DFT results

We ran r2SCAN on germanium at an interstitial site (Geᵢ) in c-silicon (net spin 0 μB at charge +2 and 1 μB at charge +1) (remark: one charge is never the lowest (negative U); from an extrapolated curve; such values missed their lab check) and found that its energy released on relaxing charge state +1 from the equilibrium geometry of charge state +2 to its own is 0.09 eV and its mean number of phonons emitted (Huang–Rhys factor) on relaxing in charge state +1 from the charge +2 geometry is 9.9.
We ran r2SCAN on the vacancy–silicon complex (v_N–Si_Ga) in wurtzite gallium nitride (net spin 1 μB at charge +3 and 0 μB at charge +2, in a metastable form at charge +2) (remark: one charge is never the lowest (negative U); the pair isn't bound at some charges; one charge would lose its carrier to a band; from an extrapolated curve; such values missed their lab check) and found that its energy released on relaxing charge state +3 from the equilibrium geometry of charge state +2 to its own is 0.76 eV and its mean number of phonons emitted (Huang–Rhys factor) on relaxing in charge state +3 from the charge +2 geometry is 32.
We ran r2SCAN on the hydrogen–vacancy complex (Hᵢ–v_Ga) in IGZO (space group #10) (with its cations ordered, net spin 1 μB at charge -1 and 0 μB at charge -2) (remark: one charge is never the lowest (negative U); such values missed their lab check) and found that its energy released on relaxing charge state -1 from the equilibrium geometry of charge state -2 to its own is 0.42 eV, its mean number of phonons emitted (Huang–Rhys factor) on relaxing in charge state -1 from the charge -2 geometry is 10, its energy of the effective phonon mode at charge -1, 1D configuration coordinate for the -1/-2 transition is 25 meV, its energy released on relaxing charge state -2 from the equilibrium geometry of charge state -1 to its own is 0.46 eV, its mean number of phonons emitted (Huang–Rhys factor) on relaxing in charge state -2 from the charge -1 geometry is 11 and its energy of the effective phonon mode at charge -2, 1D configuration coordinate for the -1/-2 transition is 27 meV.
We ran HSE06 on the hydrogen–aluminum complex (Hᵢ–Al_Hf) in monoclinic hafnia (space group #14) (net spin 1 μB at charge -1 and 0 μB at charge -2, in a metastable form at charge -2) (remark: one charge is never the lowest (negative U); a lower electronic state was found; one charge would lose its carrier to a band; depends on the cell's size; such values missed their lab check) and found that its energy released on relaxing charge state -1 from the equilibrium geometry of charge state -2 to its own is 0.83 eV, its mean number of phonons emitted (Huang–Rhys factor) on relaxing in charge state -1 from the charge -2 geometry is 25, its energy of the effective phonon mode at charge -1, 1D configuration coordinate for the -1/-2 transition is 26 meV, its energy released on relaxing charge state -2 from the equilibrium geometry of charge state -1 to its own is 0.56 eV, its mean number of phonons emitted (Huang–Rhys factor) on relaxing in charge state -2 from the charge -1 geometry is 14 and its energy of the effective phonon mode at charge -2, 1D configuration coordinate for the -1/-2 transition is 25 meV.
We ran HSE06 on cobalt at an interstitial site (Coᵢ) in zincblende SiGe (an ordered alloy, net spin 2 μB at charge +1 and 3 μB at charge 0) (remark: such values missed their lab check) and found that its energy released on relaxing charge state +1 from the equilibrium geometry of charge state 0 to its own is 0.01 eV, its mean number of phonons emitted (Huang–Rhys factor) on relaxing in charge state +1 from the charge 0 geometry is 0.36, its energy of the effective phonon mode at charge +1, 1D configuration coordinate for the +1/0 transition is 30 meV, its energy released on relaxing charge state 0 from the equilibrium geometry of charge state +1 to its own is 0.01 eV, its mean number of phonons emitted (Huang–Rhys factor) on relaxing in charge state 0 from the charge +1 geometry is 0.35 and its energy of the effective phonon mode at charge 0, 1D configuration coordinate for the +1/0 transition is 30 meV.
When oxygen-site arsenic (As_O) in monoclinic gallium(III) oxide (on the O site with 4 Ga neighbours at a mean 2.01 Å, net spin 0 μB at charge +5 and 1 μB at charge +4) is calculated with HISS (remark: it has rearranged away from the named sites; the same atoms are lower as another defect; one charge is never the lowest (negative U); an unsure charge correction; such values missed their lab check), the energy released on relaxing charge state +5 from the equilibrium geometry of charge state +4 to its own is 2.21 eV, the mean number of phonons emitted (Huang–Rhys factor) on relaxing in charge state +5 from the charge +4 geometry is 47, the energy of the effective phonon mode at charge +5, 1D configuration coordinate for the +5/+4 transition is 45 meV and the energy of the effective phonon mode at charge +4, 1D configuration coordinate for the +5/+4 transition is 31 meV.
When the silicon self-interstitial (Siᵢ) in 4H-silicon carbide (net spin 0 μB at charge +4 and 1 μB at charge +3, in a metastable form at charge +4) is calculated with r2SCAN (remark: one charge is never the lowest (negative U); one charge would lose its carrier to a band; such values missed their lab check), the energy released on relaxing charge state +4 from the equilibrium geometry of charge state +3 to its own is 0.32 eV, the mean number of phonons emitted (Huang–Rhys factor) on relaxing in charge state +4 from the charge +3 geometry is 5.9, the energy of the effective phonon mode at charge +4, 1D configuration coordinate for the +4/+3 transition is 44 meV, the energy released on relaxing charge state +3 from the equilibrium geometry of charge state +4 to its own is 0.35 eV, the mean number of phonons emitted (Huang–Rhys factor) on relaxing in charge state +3 from the charge +4 geometry is 6.1 and the energy of the effective phonon mode at charge +3, 1D configuration coordinate for the +4/+3 transition is 49 meV.
We ran DD-r2SCAN on silicon-site rhenium (Re_Si) in β-silicon nitride (net spin 0 μB at charge -1 and 1 μB at charge -2, in a metastable form at charge -2) (remark: one charge is never the lowest (negative U); such values missed their lab check) and found that its energy released on relaxing charge state -1 from the equilibrium geometry of charge state -2 to its own is 1.03 eV, its mean number of phonons emitted (Huang–Rhys factor) on relaxing in charge state -1 from the charge -2 geometry is 34, its energy of the effective phonon mode at charge -1, 1D configuration coordinate for the -1/-2 transition is 25 meV, its energy released on relaxing charge state -2 from the equilibrium geometry of charge state -1 to its own is 0.83 eV, its mean number of phonons emitted (Huang–Rhys factor) on relaxing in charge state -2 from the charge -1 geometry is 29 and its energy of the effective phonon mode at charge -2, 1D configuration coordinate for the -1/-2 transition is 23 meV.
When aluminum-site chromium (Cr_Al) in corundum (aluminum oxide) (net spin 1 μB at charge +2 and 2 μB at charge +1) is calculated with HISS (remark: such values missed their lab check), the energy released on relaxing charge state +2 from the equilibrium geometry of charge state +1 to its own is 1.25 eV, the mean number of phonons emitted (Huang–Rhys factor) on relaxing in charge state +2 from the charge +1 geometry is 17, the energy of the effective phonon mode at charge +2, 1D configuration coordinate for the +2/+1 transition is 66 meV, the energy released on relaxing charge state +1 from the equilibrium geometry of charge state +2 to its own is 1.39 eV, the mean number of phonons emitted (Huang–Rhys factor) on relaxing in charge state +1 from the charge +2 geometry is 20 and the energy of the effective phonon mode at charge +1, 1D configuration coordinate for the +2/+1 transition is 62 meV.
We ran r2SCAN on the vacancy–sulfur complex (v_O–S_O) in α-quartz silica (space group #154) (net spin 1 μB at charge -1 and 0 μB at charge -2, in a metastable form at charge -2) (remark: the same atoms are lower as another defect; one charge would lose its carrier to a band; such values missed their lab check) and found that its energy released on relaxing charge state -1 from the equilibrium geometry of charge state -2 to its own is 2.01 eV, its mean number of phonons emitted (Huang–Rhys factor) on relaxing in charge state -1 from the charge -2 geometry is 56, its energy of the effective phonon mode at charge -1, 1D configuration coordinate for the -1/-2 transition is 32 meV, its energy of the effective phonon mode at charge -2, 1D configuration coordinate for the -1/-2 transition is 39 meV and its photoluminescence linewidth at 0 K for recombination of a valence-band hole with the defect in charge state -2 is 0.66 eV.
We ran HISS on phosphorus-site gallium (Ga_P) in zincblende indium phosphide (space group #216) (net spin 2 μB at charge 0 and 1 μB at charge -1) (remark: the spin is unsure; such values missed their lab check) and found that its energy released on relaxing charge state 0 from the equilibrium geometry of charge state -1 to its own is 0.28 eV, its mean number of phonons emitted (Huang–Rhys factor) on relaxing in charge state 0 from the charge -1 geometry is 18, its energy of the effective phonon mode at charge 0, 1D configuration coordinate for the 0/-1 transition is 14 meV, its energy released on relaxing charge state -1 from the equilibrium geometry of charge state 0 to its own is 0.32 eV, its mean number of phonons emitted (Huang–Rhys factor) on relaxing in charge state -1 from the charge 0 geometry is 18 and its energy of the effective phonon mode at charge -1, 1D configuration coordinate for the 0/-1 transition is 17 meV.
We ran DD-r2SCAN on hafnium-site gallium (Ga_Hf) in HZO (space group #7) (net spin 1 μB at charge -2 and 0 μB at charge -3) (remark: one charge is never the lowest (negative U); the same atoms are lower as another defect; a lower electronic state was found; such values missed their lab check) and found that its energy released on relaxing charge state -2 from the equilibrium geometry of charge state -3 to its own is 1.72 eV, its mean number of phonons emitted (Huang–Rhys factor) on relaxing in charge state -2 from the charge -3 geometry is 64, its energy of the effective phonon mode at charge -2, 1D configuration coordinate for the -2/-3 transition is 24 meV, its energy released on relaxing charge state -3 from the equilibrium geometry of charge state -2 to its own is 1.05 eV, its mean number of phonons emitted (Huang–Rhys factor) on relaxing in charge state -3 from the charge -2 geometry is 40 and its energy of the effective phonon mode at charge -3, 1D configuration coordinate for the -2/-3 transition is 21 meV.
We ran HISS on zirconium-site molybdenum (Mo_Zr) in m-zirconium dioxide (net spin 0 μB at charge +2 and 1 μB at charge +1) (remark: such values missed their lab check) and found that its energy released on relaxing charge state +2 from the equilibrium geometry of charge state +1 to its own is 1.00 eV, its mean number of phonons emitted (Huang–Rhys factor) on relaxing in charge state +2 from the charge +1 geometry is 18, its energy of the effective phonon mode at charge +2, 1D configuration coordinate for the +2/+1 transition is 49 meV, its energy released on relaxing charge state +1 from the equilibrium geometry of charge state +2 to its own is 1.08 eV, its mean number of phonons emitted (Huang–Rhys factor) on relaxing in charge state +1 from the charge +2 geometry is 20 and its energy of the effective phonon mode at charge +1, 1D configuration coordinate for the +2/+1 transition is 48 meV.